Computed values

| formula | symmetry | case | method | remark | result |
|---|---|---|---|---|---|
| Cu3IrZn4 | Pmma | 193Ir Mössbauer spectroscopy | DFT-r2SCAN | - | electric quadrupole splitting at the iridium nucleus 1.72 mm/s; electric field gradient Vzz at Ir 10.8 ×10²¹ V/m²; EFG asymmetry parameter η at the Ir site 0.42 |
| Ag2O3 | Fdd2 | holes | HSE06 + SOC | - | thermoelectric power at 900 K and a carrier density of 1e+18 cm⁻³ 832 μV/K; thermoelectric power at 900 K and a carrier density of 1e+19 cm⁻³ 636 μV/K; thermoelectric power at 900 K and a carrier density of 1e+20 cm⁻³ 438 μV/K; thermoelectric power at 900 K and a carrier density of 1e+21 cm⁻³ 248 μV/K |
| Ca4C3S | P-1 | - | DFT-r2SCAN | - | plasma frequency ωp 0.31 eV; r.m.s. Fermi speed 2.22 ×10⁵ m/s; plasma frequency along the direction where it is lowest 0.11 eV; largest principal plasma frequency 0.48 eV; figure of merit ρλ along the optimal transport axis 615 ×10⁻¹⁶ Ω m² |
| NaNiIO6 | P312 | - | DFT-r2SCAN | - | Na c-axis RMS displacement at 298 K 0.105 Å; 298 K rms displacement ⟨u_⊥c²⟩^(1/2) of sodium atoms 0.120 Å; Ni c-axis RMS displacement at 298 K 0.082 Å; 298 K rms displacement ⟨u_⊥c²⟩^(1/2) of nickel atoms 0.059 Å; I c-axis RMS displacement at 298 K 0.080 Å; 298 K rms displacement ⟨u_⊥c²⟩^(1/2) of iodine atoms 0.057 Å |
| GaLaSr | Cmcm | - | DFT-r2SCAN | - | calculated E_gap 0.00 eV |
| amorphous Bi0.61La0.25Si0.14O1.57 | - | - | r²SCAN+U with HSE06's shift | a learned potential made the glass | calculated Tauc gap energy ET 3.390 eV; index of refraction (n) for 633 nm light 2.203 |
| BaLa2VN4 | Cmcm | - | DFT-r2SCAN | - | Curie temp. 49 K |
| CoFeGe2La | I-4m2 | - | r²SCAN + SOC | - | Fe orbital moment for magnetization along [1 −1 0] 0.088 Bohr magnetons; m_orb(Fe) for M ∥ c 0.061 Bohr magnetons; m_orb(Co) for M ∥ c 0.091 Bohr magnetons |
| Ca2O8Ti3 | C2/m | point defect Al(Ti), Wyck. 2a, frac. coords. 0 0 0, most defect-favoring growth limit | r²SCAN with HSE06 band edges | further charges may be stable | E_form (EF at midgap) 0.79 eV |
| AuGe3Pt | C2/m | 197Au Mössbauer spectroscopy | DFT-r2SCAN | - | electric quadrupole splitting at the gold nucleus -2.00 mm/s; electric field gradient Vzz at Au -17.4 ×10²¹ V/m²; EFG asymmetry parameter η at the Au site 0.72 |
| shandite-type Ni3Pb2Se2 | R-3m | - | DFT-r2SCAN | - | average spin moment ms per Ni site including the moments it induces 0.10 Bohr magnetons |
| GdNpSe4 | Imm2 | 155Gd Mössbauer spectroscopy | r²SCAN+rVV10 | - | quadrupolar coupling constant at the Gd nucleus -1.02 mm/s; electric field gradient Vzz at Gd -2.32 ×10²¹ V/m²; EFG asymmetry parameter η at the Gd site 0.26 |
| La2Si2O7(001) with a Ta5N6(0001) overlayer | - | - | r²SCAN+rVV10 | this method failed a lab check: work of separation | ideal work of separation (W_sep) 1.83 J m-2 |
| Zn2Ti3O8 | P4332 | interstitial H | DD-RSH-CAM | further charges may be stable | Ec − ε(+/0) 1.28 eV |
| Mn2Na4O5 | Fddd | - | r²SCAN + SOC | - | m_orb(Mn) for M ∥ c -0.001 Bohr magnetons |
| cesium trichlorochromate(II) (CsCrCl3) | C2/c | - | r²SCAN + SOC | - | m_orb(Cr) for M ∥ [1 0 −0.79] -0.022 Bohr magnetons; μ_orb of Cr (spins ∥ b) -0.013 Bohr magnetons |